[rev-vdW-DF2] reaction MoO(Cp)* → MoO* + (Cp)* on Mo(110): Mo-C separation at the saddle point for the dissociating bond = 2.68 angstrom, magnitude of the TS imaginary frequency with the slab atoms held fixed = 71 cm^-1, net Bader charge of the adsorbate at the transition state = -1.63 e, ZPE correction to E_a,fwd = -0.05 eV
[rev-vdW-DF2] the reaction Mo((CH3)3CN)* → Mo* + (CH3)3CN* on Mo/Si-terminated tetragonal MoSi2(110) (remark: the saddle is mainly another motion than the bond's breaking): Mo-C separation at the saddle point for the dissociating bond = 3.13 angstrom, magnitude of the TS imaginary frequency with the slab atoms held fixed = 11 cm^-1, net Bader charge of the adsorbate at the transition state = -1.35 e, ZPE correction to E_a,fwd = 0.00 eV